Computed values

[PBE0@PBE] Bi₅Sb₃S₁₂ (Pm), lattice parameters set to Bi₅Sb₃Se₁₂ values: theoretical smallest direct gap = 2.604 eV
[PBE+U] EuPt₂S₂Se (P4₁2₁2): largest spin moment on one atom = 6.750 μB
[DFT-PBEsol] ordered FeS₀.₅Se₀.₅ (P6̄m2), external pressure of 2 GPa: lattice constant a = 3.351 Å, lattice constant c = 5.158 Å, density = 7.373 g/cm³, mean distance to the nearest neighbour = 2.297 Å, shortest distance from S to its first shell of neighbours = 2.268 Å, longest distance from S to its first shell of neighbours = 2.268 Å
[PET-OMAD-S (machine-learned potential)] CsKSiF₆ (F4̄3m), +1.5% [110] uniaxial strain: energy relative to the unstrained cell = 0.161 meV/atom, uniaxial stress, positive in tension = 0.196 GPa
[DFT-PBE] KPb₂O₆I (Fm3̄m) (remark: doubtful): hole mass (harmonic mean over directions) = 2.493 m_e
[SCAN] CrAlO₂Cl₂ (Pmm2), uniaxial ε_[010] = +3%, ε⊥ = 0: largest spin moment on one atom = 2.735 μB
[DFT-PBEsol] Zr₃Se₄Te₂ (P3̄m1) (remark: doubtful: it includes the strain energy of another functional's geometry): formation energy = -1.19 eV per atom
[DFT-r2SCAN] WNbS₂Te₂, nanosheet: density of states within about 0.2 eV of the Fermi level = 0.553 states/eV per atom